Simulation summary

Nb-doped t-Hf0.5Zr0.5O2 (P42/nmc) with 12.5% of cation sites substituted and 3.12% of cation sites vacant for charge compensation, stress-free, Zr14Hf13Nb4O64 SQS supercell, one configuration
functional: r2SCAN+rVV10
remark: the tetragonal cell is distorted, and is tetragonal only on average
average Bader charge of Nb: 2.86 e
average Bader charge of Hf: 2.75 e
average Bader charge of Zr: 2.69 e
average Bader charge of O: -1.33 e